DFT results

With r2SCAN, we obtain for a Sc substitutional on Cu in tetragonal copper dialuminide (I4/mcm, No. 140) an atomic magnetic moment of scandium of 0 Bohr magnetons, a defect relaxation volume of 18.7 Å³, a shortest scandium-copper distance of 2.55 Å and a shortest scandium-aluminum distance of 2.63 Å.